DFT results

LiInNpCl₆ in P-31c, No. 163
functional: r²SCAN+rVV10 shifted to the HSE06 gap
long-wavelength refractive index: 1.92
high-frequency dielectric constant: 3.70
RI at 589 nm: 2.19
birefringence in the long-wavelength limit: 0.024
double refraction for 589 nm light: 0.085
direct absorption edge (α = 1 μm⁻¹): 2.20 eV

Cr(NH₃)₂HP₂O₇·3H₂O in P-1, No. 2
functional: r²SCAN+U+rVV10
24 component of the elastic stiffness tensor in Voigt notation: 6.7 GPa
25 component of the elastic stiffness tensor in Voigt notation: -3.1 GPa
26 component of the elastic stiffness tensor in Voigt notation: -1.4 GPa
34 component of the elastic stiffness tensor in Voigt notation: -2.0 GPa
35 component of the elastic stiffness tensor in Voigt notation: 1.9 GPa
36 component of the elastic stiffness tensor in Voigt notation: 4.4 GPa